Calculations on H interstitial near the interface between h-BN and monolayer MoS2 (3.6 Å into the h-BN from interface 2, bonded to 1 N at charge +1, bonded to 2 B at charge -1, Fermi level at the VBM of monolayer MoS2, against H2 molecules) with r2SCAN+rVV10 (remark: one site in one model; includes a wider rearrangement of the stack; not converged with the cell's size; not checked against measurements) yield an E_f (q = -1) of 4.10 eV. Calculations on CH2CH(ads) on Ni2Al3(10-11) with Al termination with r2SCAN+rVV10//rev-vdW-DF2 (remark: the same calculation in rev-vdW-DF2 missed its lab check) yield a formation energy (reference species: CH4(g), H2(g)) of 1.61 eV.